Computed values

* Pd5AlSb (P4/mmm): r2SCAN principal component of the electric field gradient at the aluminum site -0.32 ×10²¹ V/m², electric field gradient asymmetry η at the aluminum nucleus 0.00, abs(C_Q) for Al 1.15 MHz, position of the highest-frequency peak in the aluminum NQR spectrum 0.345 MHz, principal component of the electric field gradient at the antimony site -7.18 ×10²¹ V/m², electric field gradient asymmetry η at the antimony nucleus 0.00
* FeInF5 (Immm): r2SCAN+U number of 3d electrons per iron atom in filled states 6.1, Fe 3d-band center vs. VBM (occupied states) -3.10 eV, number of 5s electrons per indium atom in filled states 0.4, In 5s-band center vs. VBM (occupied states) -7.32 eV, number of 5p electrons per indium atom in filled states 0.5, In 5p-band center vs. VBM (occupied states) -5.37 eV
* AgPd2Te2 (C2/m): r2SCAN number of 4d electrons per silver atom in filled states 9.8, Ag 4d-band center vs. E_F (occupied states) -4.68 eV, number of 4d electrons per palladium atom in filled states 9.3, Pd 4d-band center vs. E_F (occupied states) -3.06 eV, number of 5s electrons per tellurium atom in filled states 1.8, Te 5s-band center vs. E_F (occupied states) -11.82 eV
* Mg3Ni20P6 (Fm-3m): r2SCAN interband imaginary permittivity ε″ at 0.5 eV 73, interband imaginary permittivity ε″ at 0.75 eV 52, interband imaginary permittivity ε″ at 1 eV 50, interband imaginary permittivity ε″ at 1.25 eV 37, interband imaginary permittivity ε″ at 1.5 eV 29, interband imaginary permittivity ε″ at 2 eV 14
* CaThV2O8 (I-4m2): r2SCAN formation energy per atom -3.23 eV per atom
* CsNaPtAs2 (Cmcm): r2SCAN+rVV10 effective hole mass along the crystallographic c axis 0.14 mₑ, b-axis hole effective mass 2.7 mₑ, a-axis hole mass m_h,a 5.5 mₑ
* Mg2NiIrGe2 (Ibam): r2SCAN average QTAIM atomic volume of Mg 6.3 Å^3, average QTAIM atomic volume of Ni 13.9 Å^3, average QTAIM atomic volume of Ir 22.0 Å^3, average QTAIM atomic volume of Ge 24.9 Å^3
* LiPbUS4 (Imma): r2SCAN calculated VBM–CBM gap 0.84 eV
* Dy2Fe3Si5 (P4/mnc): r2SCAN average QTAIM atomic volume of Dy 15.1 Å^3, average QTAIM atomic volume of Fe 12.7 Å^3, average QTAIM atomic volume of Si 15.4 Å^3
* Ce6ZnSi2S14 (P3): r2SCAN shifted to the HSE06 gap index of refraction at 589 nm for light polarized perpendicular to the c-axis 2.43, n_c(589 nm) 2.44
* Hf2TaAg (P4/mmm): r2SCAN width of the hyperbolic region 0.00 eV, absorptive part ε_2 of the interband dielectric function averaged from 800 to 2500 nm 44
* C5H7N11O6 (P-1): r2SCAN+rVV10 shifted to the HSE06 gap n_∞ 1.79, ε_∞ 3.20, index of refraction at 589 nm 1.84, long-wavelength Δn 0.303, 589 nm birefringence 0.326, Abbe number 19
* Ti2Ta2NbB6 (Cmmm): r2SCAN formation energy per atom -0.94 eV per atom
* TcCl3 (C2/m): r2SCAN+rVV10 average QTAIM atomic volume of Tc 12.9 Å^3, average QTAIM atomic volume of Cl 24.1 Å^3
* La4B3C4 (P2/m): r2SCAN bulk modulus B 93 GPa
* Fr2LiYI6 (Fm-3m): r2SCAN+rVV10 volume per atom 42.2 Å^3/atom
* Nb2Ir2InSb (I-42d): r2SCAN energy above hull (E_hull) 0.0 meV atom⁻¹, atomisation energy per atom 5.94 eV per atom, volumetric mass density 11.23 g/cc, SOC-corrected formation energy -0.593 eV per atom
* C24H34N2O2Si2 (P-1): r2SCAN+rVV10 energy offset between the first and second valence bands 0.10 eV
* K2W2O7 (P2_1/c): r2SCAN shifted to the HSE06 gap n_∞ 2.00, ε_∞ 4.01, index of refraction at 589 nm 2.06, long-wavelength Δn 0.095, 589 nm birefringence 0.113, Abbe number 24
* ZnPu2F8 (C2/m): r2SCAN+U formation energy per atom -3.70 eV per atom
* Mn2CoGaN (C2/m): r2SCAN maximum ρλ over the transport axes 37.9 ×10⁻¹⁶ Ω m²
* ordered Zr0.25Ti0.75Zn (P4/mmm): r2SCAN principal component of the electric field gradient at the zirconium site -2.37 ×10²¹ V/m², electric field gradient asymmetry η at the zirconium nucleus 0.00, abs(C_Q) for Zr 10.1 MHz, position of the highest-frequency peak in the zirconium NQR spectrum 3.03 MHz, principal component of the electric field gradient at the zinc site 0.37 ×10²¹ V/m², electric field gradient asymmetry η at the zinc nucleus 0.29
* Ge5Se4S (C2/m): r2SCAN interband imaginary permittivity ε″ at 0.5 eV 8.3, interband imaginary permittivity ε″ at 0.75 eV 15, interband imaginary permittivity ε″ at 1 eV 23, interband imaginary permittivity ε″ at 1.25 eV 37, interband imaginary permittivity ε″ at 1.5 eV 51, interband imaginary permittivity ε″ at 2 eV 61
* Rb3NpF8 (I4/mmm): r2SCAN formation energy per atom -3.39 eV per atom
* YTi6Sn4 (R-3m): r2SCAN average titanium spin moment with its induced spin polarisation included 1.09 μ_B
* La2InTe (Pmmm): r2SCAN+rVV10 bare Drude plasma energy 3.07 eV, minimum principal-axis bare plasma energy ħω_p,min 2.58 eV, lowest bulk plasmon energy 5.34 eV, opaque-surface solar absorptance α_sol 54 %, light transmittance τ_v of a 10 nm layer 47 %, width of the hyperbolic region 0.00 eV
* Ca2CuZn (R3m): r2SCAN+rVV10 average QTAIM atomic volume of Ca 24.7 Å^3, average QTAIM atomic volume of Cu 29.6 Å^3, average QTAIM atomic volume of Zn 30.3 Å^3
* C10H20N2O2 (P-1): r2SCAN+rVV10 effective mass of electrons at an angle of 3° to the crystallographic a axis 8.7 mₑ
* Sr5Zn2Sn (I4/mcm): r2SCAN mean atoms-in-molecules (AIM) charge on Sr 1.19 e, mean atoms-in-molecules (AIM) charge on Zn -1.59 e, mean atoms-in-molecules (AIM) charge on Sn -2.71 e
* TlN2F (Cm): r2SCAN+rVV10 formation energy per atom -0.86 eV per atom
* Nb2V3B6 (Cmmm): r2SCAN absorptive part ε_2 of the interband dielectric function averaged from 800 to 2500 nm 35
* C5H3NI2 (Fmm2): r2SCAN+SOC VB spin splitting 0.00 meV, valence-band spin-splitting coefficient α 0.06 eV Å, conduction-band spin splitting 3 meV, spin-splitting parameter α of the conduction band 0.18 eV Å